Formula & Symmetry & Case & Method & Remark & Result \\
\hline
perovskite (SrTiO$_{3}$)_8 containing 4 substitutional Ba at Sr positions & - & one quasi-random cell, (110) film at +2% biaxial strain, space group Cc, pseudocubic axes a ≤ b & r2SCAN+rVV10 & this method missed its lab check; for one orientation of the dopants; the cell is polar, so this may be a frozen ferroelectric's response; r2SCAN+rVV10 missed a lab check of how strain shifts anatase's soft mode; omits the quantum motion that keeps real SrTiO3 non-polar & ω$_{soft}$ (E ∥ a) 139 cm⁻¹; soft-mode wavenumber along b 139 cm⁻¹; soft-mode frequency (E ∥ c) 139 cm⁻¹; relative contribution of the soft mode to the lattice dielectric constant along a 0.14; soft-mode share of the b-axis lattice permittivity 0.14; relative contribution of the soft mode to the lattice dielectric constant along c 0.15 \\
amorphous In-Ga-Zn-O (In:Ga:Zn = 4:2:3) & - & O atom (bonded to 2 Ga and 2 Zn at 1.84 to 2.37 Å), defect-free, quenched sample 2 & r2SCAN with semicore states & such values missed their lab check; a learned potential made the glass & electric quadrupole coupling constant C_Q of the O-17 nucleus -3.05 MHz \\
parallel bilayer of BN midway between Ab Bc and Ab Ca stacking & - & under a vertical pressure of 2 GPa, sites lettered from the bottom, anions in capitals & HSE06-D3(BJ) on r2SCAN+rVV10 geometries & not checked against measurements; sensitive to the layer spacing, which this method didn't relax & energy (enthalpy) relative to Ab Bc stacking 6.21 meV per unit cell \\
monoclinic HfO2 & P21/c & Sn on Hf's site, net spin 0 μB at charge 0 and 1 μB at charge -1 & HISS + one-dimensional multiphonon theory with HSE06 coupling & one charge is never the lowest (negative U); from an extrapolated curve; near or past the s-wave limit, so it only shows fast capture; such values missed their lab check badly, and real capture can be far faster & direct nonradiative multiphonon electron capture cross section at T = 300 K, initial charge state 0 4.4e-14 cm² \\
gas-phase ion-pair formation e⁻ + Al(C5Me5)Me → AlMe⁺ + C5Me5⁻ + e⁻ & - & - & B2GP-PLYP-D3(BJ)//ωB97X-D3(BJ) & not checked against measurements & 0 K thermochemical threshold energy 8.28 eV \\
wurtzite zinc oxide & - & Mg dopant on a Zn site (MgZn), charge 0, C3v symmetry, local vibrational mode: the 2nd highest of 2, in a phonon gap & HSE06 at r2SCAN's lattice & its lab check passed, but had no case like this & ω$_{harm}$ 312 cm⁻¹ \\
solid Y(C8H17N2)3 (C8H17N2 has SMILES CC[N-]C(C)=NC(C)(C)C) & - & molecular crystal, space group P21/c, 4 formula units per primitive cell, hypothetical packing copied from the Gd analogue & PBE0-D4//rev-vdW-DF2 & the same calculation in rev-vdW-DF2 missed its lab check on differences between like compounds & electronic energy change on sublimation (no vibrational terms) 123.3 kJ/mol; sublimation enthalpy at 298 K from the static energy with a −2RT correction 118.4 kJ/mol; D4 contribution to ΔE$_{sub}$ (static) 151.0 kJ/mol \\
amorphous In-Zn oxide (In:Zn = 1:2) & - & In atom (bonded to 6 O; 3.23 Å from the defect) at interstitial H (charge -1; as H on metal; nearest metals Zn at 1.7 Å, Zn at 1.7 Å, Zn at 1.8 Å, Zn at 2.8 Å and In at 3.2 Å) & r2SCAN & not checked against measurements; a learned potential made the glass; it may ionize in a larger cell; usually not the lowest form at this charge; without the cell's charged background, about 0.2 eV higher per unit of positive charge; with the core hole its sign may differ & initial-state contribution to the In 1s binding energy shift from the average over In atoms in the defect-free film -0.19 eV; initial-state In 1s core-level binding energy shift relative to the same atom in the defect-free structure -0.06 eV \\
wurtzite aluminum nitride & - & Hf dopant on an Al site (HfAl), charge +1, no free-carrier scattering, 1e20 defects/cm³ & r2SCAN + T-matrix and Boltzmann transport & this method missed its lab check on dopants that give free carriers; the defect's scattering is probably a little low & κ$_{L}$ (⊥ c, 300 K) 112 W/m·K; κ$_{L}$ ∥ c at 300 K 117 W/m·K \\
one adsorbed Ir atom on a (100)-oriented Cu substrate compressed by 1.5% along both in-plane directions & - & - & r2SCAN+rVV10 & - & adatom–Cu bond length (shortest) at the most stable site 2.39 Å; vertical adatom height in the most favourable adsorption site, referenced to the clean surface's outermost atom 1.61 Å; Bader charge at the most stable site -0.50 e; abs(m$_{s}$) of the adatom from Hirshfeld partitioning, lowest-energy adsorption site 0.60 μB \\
Ru & P63/mmc & solute Si on the (0001) surface, unreconstructed, with the B step (close-packed, with a triangular microfacet), on the vicinal (01-19) surface with terraces 10.5 Å wide on average, between A and B steps in turn, one Si per 8.1 Å of step, with Si attached to the step as an adatom & PBEsol & converged only to about 0.04 eV & WF shift vs. the pristine surface 0.05 eV \\
Ir(111) slab, initially bare, with N surface coverage of 5.2 atoms per square nanometre & - & 0.76 nm² cell & r2SCAN+rVV10 & - & mean Bader charge (added N bonded to 3 Ir, in an hcp hollow) -0.76 e; mean N-Ir bond length (added N bonded to 3 Ir, in an hcp hollow) 1.942 Å \\
amorphous SiBCN (hydrogen content 8 at.%, cell composition Si$_{28}$B$_{24}$N$_{54}$C$_{8}$H$_{10}$) & - & one triplet O2 molecule, at one cell's bottleneck, in a ring of 5 Si, 4 B, 1 C and 8 N atoms, centred 1.67 Å from the nearest atom of the undisturbed glass, closest contact O to H 1.85 Å, at the transition state & r2SCAN+rVV10 & the glass is a bond-switching model; the search can miss sites where the gas takes an electron or reacts; for the intact gas, which may also react with the glass; another electronic state may be lower & net molecular charge (Bader) -0.17 e; fraction of the free-molecule spin retained on the molecule 0.93; bond distance within the molecule 1.245 Å; maximum atomic displacement of the glass 0.17 Å; glass deformation energy E$_{def}$ 0.09 eV \\
amorphous InGaZnO4 (cooled at 270 K/ps) & - & O atom (bonded to 3 Ga at 1.80 to 1.99 Å), defect-free, quenched sample 7 & LAK on r2SCAN geometries & such values missed their lab check; a learned potential made the glass & electric quadrupole coupling constant C_Q of the O-17 nucleus 4.22 MHz \\
isolated O⁰–Ge⁰ atom pair & - & lowest electronic state found, the interaction energy over the bare nuclei's repulsion & scalar-relativistic r2SCAN & not checked against measurements & ratio of the interatomic potential to the unscreened nuclear Coulomb repulsion at 1 Å 0.00835; ratio of the interatomic potential to the unscreened nuclear Coulomb repulsion at 1.1 Å 0.00410; ratio of the interatomic potential to the unscreened nuclear Coulomb repulsion at 1.2 Å 0.00120; ratio of the interatomic potential to the unscreened nuclear Coulomb repulsion at 1.3 Å -0.000706; ratio of the interatomic potential to the unscreened nuclear Coulomb repulsion at 1.4 Å -0.00191 \\
elementary step SiH$_{3}$N(C(CH$_{3}$)(NCH$_{3}$))(CH$_{3}$)* → SiH$_{2}$N(C(CH$_{3}$)(NCH$_{3}$))(CH$_{3}$)* + H* on the (111) surface of rhodium & - & - & RPBE//rev-vdW-DF2 & it probably has a faster way to split; only an estimate, as no saddle converged; a reactant or product has no intact minimum & apparent activation barrier, referenced to the gas-phase reactant 0.30 eV \\